Simulation summary

hexagonal antiperovskite Ba3NSb was studied in r2SCAN+SOC, where its formation energy equals -1.1 eV atom⁻¹.
In2SeI4 [I4/mmm, No. 139] was studied in DFT-r2SCAN, where its formation energy equals -0.4 eV atom⁻¹.
Within OFR2, CoRbSe2 [I-4m2, No. 119] (remark: doubtful: it includes the strain energy of another functional's geometry) is found to have a formation energy of -0.6 eV atom⁻¹.
Within DFT-PBEsol, Cu3Co3La3CaLi2 [C2, No. 5] is found to have a formation energy of 0.1 eV atom⁻¹.
Within MACE-MPA-0 (machine-learned potential), cubic perovskite NbCaO3 is found to have a formation energy of -2.8 eV atom⁻¹.
Ni2CoFe [P4/mmm, No. 123] was studied in DFT (LDA), where its formation energy equals 0.0 eV atom⁻¹.
As measured, MoBr3 (phase not stated) has a formation enthalpy of -284 kJ/mol (298 K). Within mBEEF, MoBr3 [R-3c] (remark: not the ground state) is found to have a formation energy of -0.7 eV atom⁻¹.
SnMg3Te4 [I-42m, No. 121] was studied in DFT-PBEsol, where its formation energy equals -0.6 eV atom⁻¹.
Within PET-MAD-S 1.6 (machine-learned potential), CuMgP [P4/nmm, No. 129] is found to have a formation energy of -0.5 eV atom⁻¹.
Within MS1, NiCaSi2 [R-3m, No. 166] is found to have a formation energy of -0.5 eV atom⁻¹.
Within DFT (LDA), AlGa4P3NSb [Cm, No. 8] (remark: doubtful: it includes the strain energy of another functional's geometry) is found to have a formation energy of -0.4 eV atom⁻¹.
Hg2Zn4Se4TeS [Cm, No. 8] was studied in DFT (LDA) (remark: doubtful: it includes the strain energy of another functional's geometry), where its formation energy equals -0.4 eV atom⁻¹.
Within DFT-r2SCAN, YGe2TaO8 [I-4m2] is found to have a formation energy of -2.6 eV atom⁻¹.
InAl2P2Sb [P3m1] was studied in LAK (remark: doubtful: it includes the strain energy of another functional's geometry), where its formation energy equals -0.4 eV atom⁻¹.
Within DFT (LDA), costibite CoSbS [Pmn21, No. 31] (remark: doubtful: it includes the strain energy of another functional's geometry) is found to have a formation energy of -0.5 eV atom⁻¹.
InLaCa2N [P4/mmm, No. 123] was studied in PET-MAD-S 1.6 (machine-learned potential), where its formation energy equals -1.0 eV atom⁻¹.
Within HSE06+D3(BJ), Se2Cl [C2/m, No. 12] is found to have a formation energy of -0.1 eV atom⁻¹.
InAlGa2P2Bi2 [Amm2, No. 38] was studied in PET-OMat-S (machine-learned potential), where its formation energy equals -0.1 eV atom⁻¹.
Within DFT-PBEsol, ZnAlPS [R3m] is found to have a formation energy of -0.7 eV atom⁻¹.
BaAgAl3 [I4mm] was studied in vdW-DF-C09 (remark: doubtful: it includes the strain energy of another functional's geometry), where its formation energy equals -0.3 eV atom⁻¹.
Ti3C [Cmcm] was studied in optB86b-vdW (remark: doubtful: it includes the strain energy of another functional's geometry), where its formation energy equals -0.4 eV atom⁻¹.
Within WC, Ru2TaSb [P4/mmm, No. 123] (remark: doubtful: it includes the strain energy of another functional's geometry) is found to have a formation energy of -0.1 eV atom⁻¹.
Within DFT-PBEsol, NbCsOBrCl3 [P1, No. 1] is found to have a formation energy of -1.8 eV atom⁻¹.
Within r2SCAN+D3(BJ), VAgBeO4 [I-4, No. 82] is found to have a formation energy of -2.1 eV atom⁻¹.
InRbGeBr6 [P312, No. 149] was studied in DFT-r2SCAN, where its formation energy equals -1.2 eV atom⁻¹.
CuBO2 [C2/m, No. 12] was studied in N12, where its formation energy equals -1.6 eV atom⁻¹.
ZnTiSc [P4/nmm, No. 129] was studied in DFT-r2SCAN, where its formation energy equals -0.2 eV atom⁻¹.
Zn2RhCa [R3m, No. 160] was studied in DFT-HSE06, where its formation energy equals -0.4 eV atom⁻¹.
Within DFT-r2SCAN, ordered Sn1.25Si0.75Pb [P3m1, No. 156] is found to have a formation energy of 0.3 eV atom⁻¹.
AlGa3P3Sb [R3m, No. 160] was studied in DFT-r2SCAN, where its formation energy equals -0.4 eV atom⁻¹.
Within DFT-r2SCAN, VMoAl2N4 [P3m1, No. 156] is found to have a formation energy of -0.9 eV atom⁻¹.
ZnMg2AsClI2 [Pm, No. 6] was studied in DFT-PBEsol, where its formation energy equals -0.9 eV atom⁻¹.